Within r2SCAN+rVV10, the reaction C2F3O2* + H2 → CF3COOH + H* at a full inhibitor layer of CF3COOH (bound by CF3COOH → C2O2F3* + ½ H2; 6.3 per nm²) on bare Ru(0001) (1.57 nm² cell) is found to have a H–O separation at the saddle point for the bond that forms of 1.13 Å, an interatomic H–H distance at the TS for a bond that breaks of 1.19 Å, a shorter of the two scissile oxygen–ruthenium bond distances at the transition state of 2.17 Å, an oxygen–ruthenium distance in the transition state for the longer of the two such bonds broken in the reaction of 2.19 Å, a lower bound on the imaginary frequency along the reaction coordinate at the transition state of 891 cm⁻¹ and a ZPE contribution to the energy of the transition state measured from the separated reactants of 0.07 eV.

The reaction [C2H3O2]* + HfCpCl3 → Cl* + [C2H3O2]Hf(C5H5)Cl2* (HfCpCl3 = trichloro(cyclopentadienyl)hafnium) at a full inhibitor layer of acetic acid (bound by AcOH + OH* → C2H3O2* + H2O; 6.7 per nm²), less one molecule per cell, on amorphous HfO$_{2}$ surface bearing 6.7 OH groups per nm² (1.19 nm² supercell) was studied in rev-vdW-DF2//r2SCAN+rVV10 (remark: not checked against measurements; one patch of a glass that a learned potential made; other bonds change too), where its reaction energy with the products still adsorbed, referenced to the separated reactants equals -0.04 eV.

The reaction C6H9* + H2O → BuCCH + OH* at a full inhibitor layer of 1-hexyne (bound by BuCCH → C6H9* + ½ H2; 6.1 per nm²) on clean (111) surface of copper (1.48 nm² periodic slab, gas held at 10 Pa) was studied in transition-state theory on optB88-vdW//r2SCAN+rVV10 (remark: r2SCAN+rVV10 missed its lab check on layers' densities and losses; includes a rearrangement of the surface; other bonds change too), where its log10 of the net rate per site in s⁻¹ at 150 °C, ignoring competing reactions equals -11.6, its log10 of the net rate per site in s⁻¹ at 250 °C, ignoring competing reactions equals -8.2, its log10 of the net rate per site in s⁻¹ at 350 °C, ignoring competing reactions equals -6.2 and its log10 of the net rate per site in s⁻¹ at 450 °C, ignoring competing reactions equals -5.3.

HfCl4 adsorbed on a full inhibitor layer of benzoic acid (bound by PhCOOH + OH* → C7H5O2* + H2O; 3.4 per nm²), less one molecule per cell, on amorphous SiO2 with 4.1 OH per nm² (1.45 nm² cell, gas at 10 Pa) was studied in transition-state theory on rev-vdW-DF2//r2SCAN+rVV10 (remark: not checked against measurements; one patch of a glass that a learned potential made; the slab has a lower form; with estimated vibrations), where its log₁₀ of the equilibrium fractional surface coverage of the undissociated molecule at 250 °C, reactions excluded equals -1.4.

Within optB88-vdW//r2SCAN+rVV10, MoF6 adsorbed on a full inhibitor layer of (dimethylamino)trimethylsilane (bound by SiMe3(NMe2) → SiC5H14N* + ½ H2; 2.0 per nm²), less one molecule per cell, on clean (110) surface of tungsten (1.48 nm² supercell) (remark: not checked against measurements) is found to have a molecular E$_{ads}$, negative for exothermic adsorption of -3.54 eV.

Within transition-state theory on rev-vdW-DF2//r2SCAN+rVV10, the reaction Ru(tmm)(CO)3 → Ru(tmm)(CO)2* + CO (Ru(tmm)(CO)3 = tricarbonyl(trimethylenemethane)ruthenium) at a full inhibitor layer of 3-hexyne (bound by hexyne + H* → C6H11*; 3.1 per nm²) on TiN(111) terminated by a full O overlayer where the next N plane would sit, with one H per three O (1.62 nm² periodic slab, gas held at 10 Pa) (remark: not checked against measurements; from a constrained structure, not a true saddle; the final products' energy is unknown; with estimated vibrations) is found to have a log10 of the net rate per site in s⁻¹ at 150 °C, ignoring competing reactions of -68.4, a log10 of the net rate per site in s⁻¹ at 250 °C, ignoring competing reactions of -55.4 and a log10 of the net rate per site in s⁻¹ at 350 °C, ignoring competing reactions of -46.5.